## BaSrTi2O6 (110) [perovskite (100)] on an InP (110) substrate
r2SCAN+rVV10 results
interfacial work of separation: 0.712 J/m^2
minimum atom–atom distance between film and substrate: 2.22 angstrom
interfacial dipole: -0.157 eV